Computed values

Task: estimate the DFT code (r2SCAN) result for sodium-doped ZnO with a dopant concentration of 10^15.3 cm⁻³, annealed at 900 °C after growth at 1000 °C, an anion share of 0.8 and a hydrogen partial pressure of 10^0 bar (remark: hydrogen from H2 or its compound with the anion, whichever gives it the lower chemical potential).
Answer: EF at 300 K 0.280 eV, acceptor binding energy 0.234 eV and log10 of the solubility limit in cm⁻³ 19.99

Q: What does VASP (PBEsol) give for aluminum-doped GeO2 with a dopant concentration of 10^15.2 cm⁻³, annealed at 950 °C after growth at 950 °C, an anion share of 1 and a hydrogen partial pressure of 10^−1 bar (remark: hydrogen from H2 or its compound with the anion, whichever gives it the lower chemical potential)?
A: The EF at 300 K is 0.263 eV, the acceptor binding energy is 0.112 eV and the supersaturation expressed as a chemical potential difference is -2.10 eV.

Task: estimate the DFT code (r2SCAN) result for GaN with Mg impurities at 10^15 cm⁻³, grown at 750 °C under conditions corresponding to 1 on a scale from anion-poor (0) to anion-rich (1).
Answer: EF at 300 K 0.298 eV and acceptor binding energy 0.218 eV